Calculated properties

At the r2SCAN+rVV10 level, monoclinic Sn₂WO₇ (space group P2₁/c, no. 14) shows a density of 7.49 g/cm³, an energy above competing phases of 67 meV/atom and a cohesive energy of 5.56 eV/atom. According to r2SCAN, Sr2LaAlO5 (space group P21/c) has a density of 5.12 g/cm³ and a cohesive energy of 6.13 eV/atom. According to r2SCAN+rVV10, Ti2Nb7WSe16 (space group P-6m2) (remark: the magnetic order is undecided) has a largest atomic moment of 0.75 μB, a magnetisation of 0.03 T, a size of the spin polarisation at Fermi level of 36 % and a lead of parallel spins over the best other order of 3 meV per magnetic atom. At the r2SCAN level, Al2Ge3N4 (space group Cmc21) shows a density of 4.57 g/cm³, an energy above competing phases of 111 meV/atom and a cohesive energy of 4.90 eV/atom. According to r2SCAN, monoclinic Ba₁₁Fe₆O₈(AsO₄)₈ (space group C2, no. 5) has a magnetic moment of 0.0 μB/atom. According to r2SCAN+rVV10, trigonal Zn₄PF₅ (space group P31m, no. 157) has a volume of 19 Å³/atom. According to r2SCAN+U, monoclinic Zn₁₁Fe₂O₁₄ (space group P2/m, no. 10) has a magnetic moment of 0.0 μB/atom. According to AFQMC on cohesion (against r2SCAN), tetragonal BaZrN₂ (space group P4/nmm, no. 129) has a correction by AFQMC to the cohesive energy of 0.01 eV per atom. At the PBEsol+U+V level, trigonal LiBa₄MnW₂O₁₂ (space group P3m1, no. 156) (element: Mn) shows a mean U by linear response of 6.90 eV, a mean V to the ligands by linear response of 1.22 eV and a d share of the valence-band top by PBEsol+U+V of 12 %. At the r2SCAN+DMFT at 600 K with a fixed double counting, paramagnetic level, hexagonal Ti₄Cr₂SiC₅ (space group P6₃/mmc, no. 194) (double counting: fixed, bands: r2scan, kelvin: 600) shows a paramagnet's gap by DMFT of 0.0 eV, a paramagnet's largest lasting local moment along one axis by DMFT of 0.84 μB and a largest instantaneous local moment along one axis by DMFT of 2.06 μB. At the r2SCAN level, orthorhombic Sc₂S₃ (space group Fddd, no. 70) shows a formation energy of -2.2 eV/atom. In experiments on it, the formation enthalpy is -1171.5 kJ/mol (298 K). At the r2SCAN+rVV10 level, monoclinic SnMo₂Se₅ (space group P2₁/c, no. 14) shows a formation energy of -0.7 eV/atom. At the r2SCAN level, Nb3Fe2CoC (space group Fd-3m) shows a largest atomic moment of 2.88 μB, a magnetisation of 0.82 T, a size of the spin polarisation at Fermi level of 29 % and a lead of parallel spins over the best other order of 154 meV per magnetic atom. According to r2SCAN, triclinic Sr₄Y₂(Se₂)(P₂Se₆)Se₄ (space group P1̄, no. 2) has a formation energy of -1.5 eV/atom. At the HSE06 level, AuGa3O6 (space group P21/c) shows a magnetic moment of 0.0 μB/atom. At the PBEsol level, orthorhombic Mg₆Co₅Zn (space group Imma, no. 74) shows a largest atomic moment of 1.47 μB, a magnetisation of 0.29 T, a size of the spin polarisation at Fermi level of 44 % and a lead of parallel spins over the best other order of 6 meV per magnetic atom. According to r2SCAN+rVV10, trigonal Cu₃WSe₅ (space group P312, no. 149) has a formation energy of -0.3 eV/atom. At the r2SCAN level, Li3NbO3 (space group Pmn21) shows a density of 4.17 g/cm³, an energy above competing phases of 52 meV/atom and a cohesive energy of 5.10 eV/atom. According to r2SCAN+rVV10, the orthorhombic Zn₂SnSb₂(130) surface (space group Cmcm, no. 63) has a work function of 4.2 eV. According to r2SCAN+U, monoclinic Li₂Ni₂Mo₃O₁₂ (space group C2/c, no. 15) has a density of 4.45 g/cm³ and an energy above competing phases of 66 meV/atom. As measured, Li2Ni2Mo3O12 (Pnma) has a density of 4.36 g/cm³ (single crystal). According to r2SCAN+U+rVV10, monoclinic AlSnNbO₆ (space group P2, no. 3) (no spin) has a formation energy of -2.7 eV/atom. According to r2SCAN+rVV10, trigonal FeHfNS₂ (space group P3m1, no. 156) has a magnetic moment of 0.0 μB/atom. According to r2SCAN, the (100) surface of Ag2HgMoS4 (space group I-42m) has a surface energy of 0.1 J/m2. According to r2SCAN, monoclinic Ti₃CrC (space group P2/m, no. 10) (remark: the magnetic order is undecided) has a largest atomic moment of 2.18 μB, a magnetisation of 0.25 T, a size of the spin polarisation at Fermi level of 52 % and a lead of parallel spins over the best other order of 0.0 meV per magnetic atom.